First-principles data

Ni4Zn (110) in No. 87 (3.9 Å thick film) was studied in DFT-HSE06 (remark: doubtful: it includes the strain energy of another functional's geometry), where its surface energy γ equals 1.80 J/m^2.